Task: estimate the ωB97M(2) with measured sublimation enthalpies result for the reaction NiCp(NO)(g) + 3/2 chd(g) → Ni(s) + 3/2 C6H6(g) + CpH(g) + 1/2 N2(g) + H2O(g) (chd: 1,3-cyclohexadiene) (remark: the same calculation in ωB97M-V missed its lab check).
Answer: heat of reaction at 298 K (ΔH) -2.53 eV

Task: estimate the one-shot HSE06 on r2SCAN+rVV10 orbitals and geometries result for a free-standing (100) film of 8 cation layers cut from rock salt (Fm-3m) ZnO (2×2 cell, with 2 H2O taken up on each face per 36 Å² cell) (remark: not checked against measurements; sensitive to the arrangement of H; the k-mesh can miss a band edge).
Answer: ionisation energy (mean of both faces) 6.20 eV, Eea averaged over the two sides 3.33 eV and theoretical E_gap (counting any surface states) 2.87 eV

Q: What does r2SCAN give for an O atom (bonded to 4 In; 3.93 Å from the defect) at interstitial H (charge +1; as a hydroxyl; nearest metals In at 2.6 Å, In at 2.7 Å, In at 3.1 Å, In at 3.3 Å and In at 3.4 Å) in In2O3 (amorphous) (remark: such values missed their lab check; a learned potential made the glass; includes a lasting rearrangement of the glass)?
A: The ¹⁷O quadrupole coupling C_Q (eQV_zz/h) is -1.82 MHz and the asymmetry ηQ of the quadrupole coupling tensor is 0.69.

Task: estimate the r2SCAN result for P on Si's site next to P on Si's site in Si2N2O in Cmc21 (charge -2, C1 symmetry, atom: the defect's P, with 3 N and 1 O as neighbours).
Answer: ωE (stiffest axis, all other atoms clamped) 798 cm-1, Einstein-oscillator wavenumber ν̃_E for one atom vibrating along its second-stiffest axis in an otherwise rigid lattice 626 cm-1 and lowest principal Einstein frequency of the atom with the rest of the lattice held fixed 575 cm-1

Task: estimate the PBEsol on HSE06 geometries result for the fluorine-yttrium pair (F_O–Y_Hf) in hafnon (HfSiO4) (charge +1, spin 1/2, about Cs symmetry, nucleus: O with 1 Si at 1.69 Å, 1 Hf at 2.27 Å and 1 Y at 2.45 Å, with the most spin).
Answer: Fermi contact hyperfine coupling a_iso of ¹⁷O -12.6 MHz, ¹⁷O anisotropic HFCC A_aniso (A∥ = A_iso + 2A_aniso) -48.6 MHz, nuclear quadrupole coupling constant of ¹⁷O -3.66 MHz and ∫(ρ↑ − ρ↓) dV over the atom's Voronoi cell 0.329 electrons

Task: estimate the HSE06//r2SCAN+rVV10 result for initially bare Ge(100), with buckled dimers (p(2×2)), after adsorbing 0.8 S per nm² (1.28 nm² cell) (remark: r2SCAN+rVV10 missed its lab check on level shifts).
Answer: E_vac(modified) − E_vac(unmodified), each relative to the potential deep in the slab 0.25 eV

Task: estimate the r2SCAN result for O-vacancy defect near the interface between GeO2 and Ge(001) (d = 1.9 Å into a-GeO2 from interface 1, 2 Ge nearest neighbors, EF − EV(Ge) = 0, O2-molecule chemical potential) (remark: one site in one model; not checked against measurements).
Answer: formation energy of the 0 charge state 2.92 eV

Q: What does r2SCAN+rVV10 give for a (0001) slab in vacuum with 7 cation layers cleaved from bulk wurtzite GaN (space group P6_3mc) (p(2×2), +P face capped with 3 OH⁻ and −P face with 3 H⁺, 1 Al on Ga sites per 35 Å², dopants in the top cation layer of the +P face) (remark: not checked against measurements)?
A: The mean Δ bond vector, doped vs undoped, cation layer 7 from the positive end of the polarization is 0.00 Å.

Task: estimate the harmonic transition-state theory on optB88-vdW//rev-vdW-DF2 result for the reaction CH3CH(CH3)OH* → CH3C(CH3)OH* + H* on Pt(111) (remark: the same calculation in rev-vdW-DF2 missed its lab check on barriers; further bonds break past the saddle).
Answer: log10(k1/s⁻¹), forward step, T = 200 °C 9.2, log10(k1/s⁻¹), forward step, T = 300 °C 9.9, log10(k1/s⁻¹), forward step, T = 400 °C 10.4, 300 °C reverse rate constant per site at unit coverages, log10(k/s⁻¹) 7.7 and log₁₀ of the surface reaction probability per collision from the gas phase at 300 °C -0.2

Task: estimate the PBEsol result for polar orthorhombic (Pca21) Hf0.5Zr0.5O2 ((101) film at +2% biaxial strain, one quasi-random Hf16Zr16O64 cell, uniform polarization reversal with oxygen crossing the cation planes, through Pbcm) (remark: the same calculation in r2SCAN+rVV10 missed its lab check; real films switch at far lower fields).
Answer: forward intrinsic coercive field (maximum-slope estimate from the switching path) 17.9 MV/cm and intrinsic Ec from the steepest slope of the path (backward) 17.9 MV/cm

Task: estimate the PBEsol on r2SCAN geometries result for calcium diffusion via vacancies in TaC in Fm-3m, no. 225 (substitutional on the Ta site, paired with V_Ta) (remark: not checked against measurements).
Answer: vacancy–solute binding energy, positive for attraction -0.11 eV

Task: estimate the dielectric-dependent r2SCAN hybrid on r2SCAN geometries result for Pt interstitial at the 90° Shockley partial dislocation in Si in Fd-3m, no. 227 (Burgers vector 1/6⟨112⟩, line along ⟨110⟩, glide plane (111), core structure: glide set, with the single-period reconstruction, one defect per 15.4 Å of line) (remark: the same calculation in r2SCAN missed its lab check; the clean core has a lower form, which was corrected for).
Answer: Eb to the dislocation (q = 0, Eb > 0 attractive) 1.21 eV

Q: What does PBE0-D3(BJ) on r2SCAN+rVV10 geometries give for the reaction Si-O + HCl → Si-Cl + H-O of one molecule with one Si-O bond in amorphous Hf2Si2O5N2 (at one 1.61 Å bond picked for a low transition state, with the attacked Si bonded to 3 O and 1 N, and the leaving O to 2 Si at an angle of 176° to the bond) (remark: a learned potential made the glass)?
A: The theoretical Γ-point band gap of the cell before the molecule is introduced is 4.96 eV and the theoretical zone-centre energy gap of the cell before the neighbouring molecule reacts is 4.98 eV.

Task: estimate the DD-RSH-CAM result for a ruthenium interstitial defect (Ru_i) in 1T-HfS2 in P-3m1, no. 164 (remark: a lower state may be missing; less sure for a partly filled d or f shell; this method missed its lab check).
Answer: transition level (+2/0) above Ev 1.71 eV and transition level (+2/0) below Ec 0.35 eV

Q: What does rev-vdW-DF2 give for the Al(Me-amd)(C2H5) adsorbate on Al-terminated Ni2Al3(10-11) (Me-amd: N,N'-dimethylacetamidinate)?
A: The maximum C–N bond distance in the adsorbate is 1.55 Å.

Q: What does r2SCAN give for an Zn atom inserted into amorphous Ta4N (geometry-optimized from the largest cavities, site average) (remark: a learned potential made the glass)?
A: The QTAIM charge of Zn at the equilibrium position is -0.81 e, the Bader volume of Zn at its equilibrium site is 15.0 Å^3, the magnetic moment on Zn at its relaxed site is 0 Bohr magnetons and the first-neighbour distance of the Zn atom at its local energy minimum is 2.48 Å.

Task: estimate the r2SCAN+rVV10//rev-vdW-DF2 result for the cleavage reaction H2O2(a) → 2 OH(a) on the CO-covered Ir(111) facet (7.8 CO per square nanometre) (surface cell area 1.03 nm²) (remark: the same calculation in rev-vdW-DF2 missed its lab check on clean surfaces' barriers; the layer rearranges into a higher form than its reference, and a lower one may exist).
Answer: intrinsic activation energy of the surface step, from the adsorbed reactant 0.08 eV and activation barrier for the back reaction starting from separately adsorbed products 2.41 eV

Q: What does RPBE//rev-vdW-DF2 give for the reaction Si3H8* → SiH3SiH2* + SiH3* on Si-terminated MnP-type RhSi(011) (axes b < a < c) precovered with 4.4 PF3 per nm² (surface cell area 1.58 nm²) (remark: only an estimate, as no saddle converged)?
A: The transition-state energy referenced to the vapour-phase reactant is 1.63 eV.

Task: estimate the LAK on r2SCAN geometries result for a Zn atom (bonded to 3 O; to 4 O without the defect; 2.85 Å from the defect) at an O vacancy holding one H (charge +1; as H on metal; the missing O was bonded to 2 Ga and 1 Zn; nearest metals Ga at 1.7 Å, Zn at 2.2 Å, Ga at 2.2 Å, Zn at 2.8 Å and Ga at 3.2 Å) in amorphous In-Ga-Zn oxide (In:Ga:Zn = 2:3:1) (remark: such values missed their lab check; a learned potential made the glass; includes a lasting rearrangement of the glass).
Answer: ⁶⁷Zn NQCC (C_Q) 45.6 MHz

Q: What does PBEsol ΔSCF on r2SCAN+rVV10 geometries give for a C atom (in a molecule with no bond to the surface; bonded to 3 H and C) of intact adsorbed BuPO3H2 on α-cristobalite SiO2(101) with 2.4 OSiMe3 and 2.4 OH per nm² (coverage 0.61 per nm²) (remark: its lab check passed, but had no case like this; one of several forms of this termination)?
A: The binding energy Eb of the carbon 1s level with respect to the vacuum level of the surface without adsorbates (calibrated to one measured line) is 290.05 eV.

Task: estimate the RPBE//r2SCAN+rVV10 result for the reaction HI(g) → I(surface) + 1/2 H2(g) on I adsorbed on clean Ru(0001), coverage 1.3 nm⁻² (0.76 nm² surface cell) (remark: r2SCAN+rVV10 missed its lab check).
Answer: cumulative average reaction energy up to this coverage, starting from zero -1.83 eV

Q: What does PBEsol on r2SCAN geometries give for B substituting for Ta in amorphous Ta40W35Si25 (mean of the per-site values) (remark: not checked against measurements; a learned potential made the glass; some hops differ from the host atom's; only 1 site gave a value; sites were chosen for an easy hop of the host's atom)?
A: The vacancy binding energy, Eb, with a neighbouring Ta vacancy (positive if attractive) is -0.18 eV and the vacancy-hop activation energy relative to Ta self-diffusion (migration barrier difference minus binding energy) is -0.44 eV.

Q: What does r2SCAN give for C2/m β-Ga2O3 with 4.17% Te-for-Ga substitution (1.6×10²¹ dopants per cm³) (neutral dopant in a periodic supercell, site coordinated by 6 O, undoped r2SCAN lattice parameters, Cs site symmetry, without SOC) (remark: not checked against measurements; another form is close in energy, and other methods may prefer it)?
A: The total moment μ_tot per dopant is 1 Bohr magnetons, the Te magnetic moment is 0.49 Bohr magnetons and the magnetic moment on the atoms neighboring Te is 0.27 Bohr magnetons.

Q: What does optB88-vdW on rev-vdW-DF2 geometries give for an ordered monolayer of the thiol C6H6S (R-SH → RS* + H*, R = phenyl, H* on a surface anion) on pristine AlN(10-10) (remark: not checked against measurements; a small difference, which magnifies errors)?
A: The grafting energy per additional molecule between grafting densities of 2.59 and 3.24 nm⁻² (negative = favourable) is -3.0 eV and the grafting energy per additional molecule between grafting densities of 3.24 and 4.32 nm⁻² (negative = favourable) is -3.0 eV.